Computed values

Boltzmann equation in r²SCAN gives ordered Mg$_{0.25}$Zn$_{0.75}$O (Cm, No. 8) a Wigner coherence term as a fraction of the total lattice thermal conductivity at 300 K (r2SCAN, Boltzmann transport) of 1.00 %, a highest-to-lowest directional ratio of lattice thermal conductivity κ$_l$ at 300 K obtained by solving the BTE with r2SCAN force constants of 1.22, a lowest directional κ$_L$ at 300 K (r2SCAN, phonon BTE) of 26.29 W/m·K, a mean fractional phonon linewidth at T = 300 K from r²SCAN Boltzmann transport calculations of 0.90 % and a r2SCAN direction-averaged lattice thermal conductivity κ$_L$ at 300 K of 28.3 W/m·K.
Boltzmann equation in r²SCAN+rVV10 gives Na$_2$ZnGeO$_4$ (Pc, No. 7) a Wigner coherence term as a fraction of the total lattice thermal conductivity at 300 K (r2SCAN, Boltzmann transport) of 6.03 %, a highest-to-lowest directional ratio of lattice thermal conductivity κ$_l$ at 300 K obtained by solving the BTE with r2SCAN force constants of 1.53, a lowest directional κ$_L$ at 300 K (r2SCAN, phonon BTE) of 4.97 W/m·K, a mean fractional phonon linewidth at T = 300 K from r²SCAN Boltzmann transport calculations of 2.25 % and an average lattice thermal conductivity at 300 K (r2SCAN+rVV10) of 6.38 W/m·K.
Boltzmann equation in r²SCAN predicts that orthorhombic Sr2Si (Pnma) has a Wigner coherence term as a fraction of the total lattice thermal conductivity at 300 K (r2SCAN, Boltzmann transport) of 8.79 %, a κ$_L$,max/κ$_L$,min (r2SCAN, 300 K) of 1.19, a smallest principal value of the lattice thermal conductivity tensor at 300 K calculated with the r²SCAN functional of 1.39 W/m·K, a mean phonon Γ/ω (r2SCAN, 300 K) of 2.2 % and an average κ$_L$ at 300 K (BTE, r2SCAN) of 1.52 W/m·K.
Boltzmann equation in r²SCAN predicts that Na$_4$CrO$_5$ (I4, No. 79) has a Wigner coherence term as a fraction of the total lattice thermal conductivity at 300 K (r2SCAN, Boltzmann transport) of 15.56 %, a highest-to-lowest directional ratio of lattice thermal conductivity κ$_l$ at 300 K obtained by solving the BTE with r2SCAN force constants of 1.19, a lowest directional κ$_L$ at 300 K (r2SCAN, phonon BTE) of 2.67 W/m·K, a mean fractional phonon linewidth at T = 300 K from r²SCAN Boltzmann transport calculations of 4.35 % and a r2SCAN direction-averaged lattice thermal conductivity κ$_L$ at 300 K of 3.01 W/m·K.
Boltzmann equation in r²SCAN+rVV10 predicts that CuInTeS (I212121) has a Wigner coherence term as a fraction of the total lattice thermal conductivity at 300 K (r2SCAN, Boltzmann transport) of 1.45 %, a highest-to-lowest directional ratio of lattice thermal conductivity κ$_l$ at 300 K obtained by solving the BTE with r2SCAN force constants of 1.33, a lowest directional κ$_L$ at 300 K (r2SCAN, phonon BTE) of 4.57 W/m·K, a mean phonon Γ/ω (r2SCAN+vdW, 300 K) of 1.9 % and an average κ$_L$ at 300 K (BTE, r2SCAN) of 5.48 W/m·K.
Boltzmann equation in r²SCAN gives Ba$_2$(CN$_2$)F$_2$ (P$\bar{3}$m1, No. 164) a Wigner coherence term as a fraction of the total lattice thermal conductivity at 300 K (r2SCAN, Boltzmann transport) of 8.60 %, a highest-to-lowest directional ratio of lattice thermal conductivity κ$_l$ at 300 K obtained by solving the BTE with r2SCAN force constants of 2.04, a lowest directional κ$_L$ at 300 K (r2SCAN, phonon BTE) of 1.22 W/m·K, a mean fractional phonon linewidth at T = 300 K from r²SCAN Boltzmann transport calculations of 5.16 % and an average κ$_L$ at 300 K (BTE, r2SCAN) of 2.07 W/m·K.
Boltzmann equation in r²SCAN+rVV10 predicts that chalcopyrite BeSnAs2 (I-42d) has a Wigner coherence term as a fraction of the total lattice thermal conductivity at 300 K (r2SCAN, Boltzmann transport) of 0.43 %, a highest-to-lowest directional ratio of lattice thermal conductivity κ$_l$ at 300 K obtained by solving the BTE with r2SCAN force constants of 1.16, a lowest directional κ$_L$ at 300 K (r2SCAN, phonon BTE) of 22.74 W/m·K, a mean phonon Γ/ω (r2SCAN+vdW, 300 K) of 0.3 % and an average κ$_L$ at 300 K (BTE, r2SCAN) of 25.12 W/m·K.
Boltzmann equation in r²SCAN+rVV10 predicts that Ba$_2$GeAs$_2$ (P2$_1$/c, No. 14) has a Wigner coherence term as a fraction of the total lattice thermal conductivity at 300 K (r2SCAN, Boltzmann transport) of 7.47 %, a highest-to-lowest directional ratio of lattice thermal conductivity κ$_l$ at 300 K obtained by solving the BTE with r2SCAN force constants of 1.13, a lowest directional κ$_L$ at 300 K (r2SCAN, phonon BTE) of 1.65 W/m·K, a mean fractional phonon linewidth at T = 300 K from r²SCAN Boltzmann transport calculations of 1.33 % and an average κ$_L$ at 300 K (BTE, r2SCAN) of 1.77 W/m·K.
Boltzmann equation in r²SCAN+rVV10 gives MgHgCd$_2$S$_4$ (I$\bar{4}$2m, No. 121) a Wigner coherence term as a fraction of the total lattice thermal conductivity at 300 K (r2SCAN, Boltzmann transport) of 5.00 %, a highest-to-lowest directional ratio of lattice thermal conductivity κ$_l$ at 300 K obtained by solving the BTE with r2SCAN force constants of 1.28, a lowest directional κ$_L$ at 300 K (r2SCAN, phonon BTE) of 1.64 W/m·K, a mean fractional phonon linewidth at T = 300 K from r²SCAN Boltzmann transport calculations of 1.90 % and an average κ$_L$ at 300 K (BTE, r2SCAN) of 1.95 W/m·K.
Boltzmann equation in r²SCAN+rVV10 gives HgTeO$_4$ (P2/c, No. 13) a Wigner coherence term as a fraction of the total lattice thermal conductivity at 300 K (r2SCAN, Boltzmann transport) of 2.44 % and a mean fractional phonon linewidth at T = 300 K from r²SCAN Boltzmann transport calculations of 1.48 %.
Boltzmann equation in r²SCAN gives Cu$_2$ZnSnTe$_3$Se (Cm, No. 8) a Wigner coherence term as a fraction of the total lattice thermal conductivity at 300 K (r2SCAN, Boltzmann transport) of 1.25 % and a mean fractional phonon linewidth at T = 300 K from r²SCAN Boltzmann transport calculations of 1.51 %.
Boltzmann equation in r²SCAN+rVV10 gives K$_4$ZnP$_2$ (R$\bar{3}$m, No. 166) a Wigner coherence term as a fraction of the total lattice thermal conductivity at 300 K (r2SCAN, Boltzmann transport) of 9.14 %, a highest-to-lowest directional ratio of lattice thermal conductivity κ$_l$ at 300 K obtained by solving the BTE with r2SCAN force constants of 1.20, a lowest directional κ$_L$ at 300 K (r2SCAN, phonon BTE) of 1.41 W/m·K, a mean fractional phonon linewidth at T = 300 K from r²SCAN Boltzmann transport calculations of 4.28 % and an average lattice thermal conductivity at 300 K (r2SCAN+rVV10) of 1.6 W/m·K.
Boltzmann equation in r²SCAN gives molybdenum(III) oxide (R$\bar{3}$c, No. 167) a Wigner coherence term as a fraction of the total lattice thermal conductivity at 300 K (r2SCAN, Boltzmann transport) of 0.50 % and a mean fractional phonon linewidth at T = 300 K from r²SCAN Boltzmann transport calculations of 0.47 %.
Boltzmann equation in r²SCAN gives CaSc$_2$S$_4$ (Pnma, No. 62) a Wigner coherence term as a fraction of the total lattice thermal conductivity at 300 K (r2SCAN, Boltzmann transport) of 12.33 %, a highest-to-lowest directional ratio of lattice thermal conductivity κ$_l$ at 300 K obtained by solving the BTE with r2SCAN force constants of 2.62, a lowest directional κ$_L$ at 300 K (r2SCAN, phonon BTE) of 2.05 W/m·K, a mean fractional phonon linewidth at T = 300 K from r²SCAN Boltzmann transport calculations of 1.65 % and a r2SCAN direction-averaged lattice thermal conductivity κ$_L$ at 300 K of 3.4 W/m·K.
Boltzmann equation in r²SCAN predicts that sinoite (disilicon dinitride oxide) has a Wigner coherence term as a fraction of the total lattice thermal conductivity at 300 K (r2SCAN, Boltzmann transport) of 0.23 %, a highest-to-lowest directional ratio of lattice thermal conductivity κ$_l$ at 300 K obtained by solving the BTE with r2SCAN force constants of 1.30, a lowest directional κ$_L$ at 300 K (r2SCAN, phonon BTE) of 76.42 W/m·K, a mean fractional phonon linewidth at T = 300 K from r²SCAN Boltzmann transport calculations of 0.35 %, an average κ$_L$ at 300 K (BTE, r2SCAN) of 90.91 W/m·K and an isotropically averaged lattice contribution to the thermal conductivity for a crystallite size of 20 nm at 300 K (DFT, r2SCAN) of 15.37 W/m·K.
Boltzmann equation in r²SCAN gives ordered Mg$_{0.25}$Zn$_{0.75}$Te (I$\bar{4}$2m, No. 121) a Wigner coherence term as a fraction of the total lattice thermal conductivity at 300 K (r2SCAN, Boltzmann transport) of 1.00 %, a highest-to-lowest directional ratio of lattice thermal conductivity κ$_l$ at 300 K obtained by solving the BTE with r2SCAN force constants of 1.06, a lowest directional κ$_L$ at 300 K (r2SCAN, phonon BTE) of 11.96 W/m·K, a mean fractional phonon linewidth at T = 300 K from r²SCAN Boltzmann transport calculations of 1.00 % and an average κ$_L$ at 300 K (BTE, r2SCAN) of 12.45 W/m·K.
Boltzmann equation in r²SCAN predicts that La$_3$FeO$_6$ (Cmc2$_1$, No. 36) has a Wigner coherence term as a fraction of the total lattice thermal conductivity at 300 K (r2SCAN, Boltzmann transport) of 11.88 % and a mean phonon Γ/ω (r2SCAN, 300 K) of 2.6 %.
Boltzmann equation in r²SCAN gives barium magnesium niobate (P$\bar{3}$m1, No. 164) a Wigner coherence term as a fraction of the total lattice thermal conductivity at 300 K (r2SCAN, Boltzmann transport) of 10.00 %, a highest-to-lowest directional ratio of lattice thermal conductivity κ$_l$ at 300 K obtained by solving the BTE with r2SCAN force constants of 1.09, a lowest directional κ$_L$ at 300 K (r2SCAN, phonon BTE) of 4.87 W/m·K, a mean fractional phonon linewidth at T = 300 K from r²SCAN Boltzmann transport calculations of 2.10 % and a r2SCAN direction-averaged lattice thermal conductivity κ$_L$ at 300 K of 5.16 W/m·K.
Boltzmann equation in r²SCAN gives wurtsalt ZnZrN2 (P3m1) a Wigner coherence term as a fraction of the total lattice thermal conductivity at 300 K (r2SCAN, Boltzmann transport) of 2.97 %, a highest-to-lowest directional ratio of lattice thermal conductivity κ$_l$ at 300 K obtained by solving the BTE with r2SCAN force constants of 1.13, a lowest directional κ$_L$ at 300 K (r2SCAN, phonon BTE) of 7.34 W/m·K, a mean fractional phonon linewidth at T = 300 K from r²SCAN Boltzmann transport calculations of 3.40 % and a r2SCAN direction-averaged lattice thermal conductivity κ$_L$ at 300 K of 7.97 W/m·K.
Boltzmann equation in r²SCAN gives MgGa$_2$SiN$_4$ (I$\bar{4}$2m, No. 121) a Wigner coherence term as a fraction of the total lattice thermal conductivity at 300 K (r2SCAN, Boltzmann transport) of 0.16 %, a highest-to-lowest directional ratio of lattice thermal conductivity κ$_l$ at 300 K obtained by solving the BTE with r2SCAN force constants of 1.10, a lowest directional κ$_L$ at 300 K (r2SCAN, phonon BTE) of 80.95 W/m·K, a mean fractional phonon linewidth at T = 300 K from r²SCAN Boltzmann transport calculations of 0.37 %, an average κ$_L$ at 300 K (BTE, r2SCAN) of 86.28 W/m·K and an isotropically averaged lattice contribution to the thermal conductivity for a crystallite size of 20 nm at 300 K (DFT, r2SCAN) of 11.36 W/m·K.
Boltzmann equation in r²SCAN gives LaY$_3$Sc$_4$O$_{12}$ (Pm, No. 6) a Wigner coherence term as a fraction of the total lattice thermal conductivity at 300 K (r2SCAN, Boltzmann transport) of 20.32 %, a highest-to-lowest directional ratio of lattice thermal conductivity κ$_l$ at 300 K obtained by solving the BTE with r2SCAN force constants of 1.17, a lowest directional κ$_L$ at 300 K (r2SCAN, phonon BTE) of 2.71 W/m·K, a mean fractional phonon linewidth at T = 300 K from r²SCAN Boltzmann transport calculations of 3.47 % and a r2SCAN direction-averaged lattice thermal conductivity κ$_L$ at 300 K of 2.97 W/m·K.
Boltzmann equation in r²SCAN predicts that barium digermanate (Cmce, No. 64) has a Wigner coherence term as a fraction of the total lattice thermal conductivity at 300 K (r2SCAN, Boltzmann transport) of 6.81 %, a highest-to-lowest directional ratio of lattice thermal conductivity κ$_l$ at 300 K obtained by solving the BTE with r2SCAN force constants of 2.72, a lowest directional κ$_L$ at 300 K (r2SCAN, phonon BTE) of 2.40 W/m·K, a mean fractional phonon linewidth at T = 300 K from r²SCAN Boltzmann transport calculations of 1.73 % and a r2SCAN direction-averaged lattice thermal conductivity κ$_L$ at 300 K of 4.72 W/m·K.
Boltzmann equation in r²SCAN gives kesterite Ag$_2$ZnSnTe$_4$ a Wigner coherence term as a fraction of the total lattice thermal conductivity at 300 K (r2SCAN, Boltzmann transport) of 4.71 %, a highest-to-lowest directional ratio of lattice thermal conductivity κ$_l$ at 300 K obtained by solving the BTE with r2SCAN force constants of 1.02, a lowest directional κ$_L$ at 300 K (r2SCAN, phonon BTE) of 1.66 W/m·K, a mean fractional phonon linewidth at T = 300 K from r²SCAN Boltzmann transport calculations of 3.85 % and an average κ$_L$ at 300 K (BTE, r2SCAN) of 1.69 W/m·K.
Boltzmann equation in r²SCAN+rVV10 predicts that InGeS3 (P-31m) has a Wigner coherence term as a fraction of the total lattice thermal conductivity at 300 K (r2SCAN, Boltzmann transport) of 3.06 %, a highest-to-lowest directional ratio of lattice thermal conductivity κ$_l$ at 300 K obtained by solving the BTE with r2SCAN force constants of 3.75, a lowest directional κ$_L$ at 300 K (r2SCAN, phonon BTE) of 1.91 W/m·K, a mean fractional phonon linewidth at T = 300 K from r²SCAN Boltzmann transport calculations of 2.05 % and an average lattice thermal conductivity at 300 K (r2SCAN+rVV10) of 5.4 W/m·K.